Computed values

Compound & Space group & Case & Method & Remark & Result \\
\hline
monoclinic Pt$_{3}$Bi$_{4}$Te$_{2}$ & P2$_{1}$ & (100) surface & DFT (r2SCAN) & on the BiTe side of (100), O next to Bi, H to Pt & dissociative adsorption barrier of gas-phase H$_{2}$O (r2SCAN) 0.93 eV; r²SCAN barrier height ΔE‡ for dissociating adsorbed H$_{2}$O 1.16 eV; H$_{2}$O dissociation TS energy (r2SCAN) 0.925 eV; r²SCAN co-adsorption energy of adjacent H$_{2}$O fragments 0.67 eV \\
orthorhombic Zr$_{3}$N$_{2}$ & Immm & (100) surface & DFT (r2SCAN) & on (100), with the saddle 0.81 eV below the gas & dissociative adsorption barrier of gas-phase H$_{2}$O (r2SCAN) 0.00 eV \\
hexagonal ErAgSn & P6$_{3}$mc & (10$\bar{1}$2) surface & DFT (r2SCAN) & on the Sn side of (10−12), with the saddle 0.89 eV below the gas & dissociative adsorption barrier of gas-phase H$_{2}$O (r2SCAN) 0.00 eV \\
monoclinic Ti$_{8}$C$_{3}$N$_{2}$ & C2/m & (20$\bar{1}$) surface & DFT (r2SCAN) & on the Ti2C side of (20−1), with the saddle 0.34 eV below the gas & dissociative adsorption barrier of gas-phase H$_{2}$O (r2SCAN) 0.00 eV \\
rhombohedral Li$_{12}$Ag$_{6}$In & R$\bar{3}$ & (0001) surface & DFT (r2SCAN) & on (0001), with the saddle 0.63 eV below the gas & dissociative adsorption barrier of gas-phase H$_{2}$O (r2SCAN) 0.00 eV \\
HfZrIr & Pnma & (010) surface & DFT (r2SCAN) & on (010), with the saddle 0.84 eV below the gas & dissociative adsorption barrier of gas-phase H$_{2}$O (r2SCAN) 0.00 eV \\
orthorhombic La$_{2}$Ir$_{3}$Ge$_{5}$ & Ibam & (010) surface & DFT (r2SCAN) & on (010), with the saddle 0.28 eV below the gas & dissociative adsorption barrier of gas-phase H$_{2}$O (r2SCAN) 0.00 eV \\
orthorhombic ordered Ta$_{0.5}$Nb$_{0.5}$ & Cmmm & (001) surface & DFT (r2SCAN) & on the Ta side of (001), with the saddle 0.57 eV below the gas & dissociative adsorption barrier of gas-phase H$_{2}$O (r2SCAN) 0.00 eV \\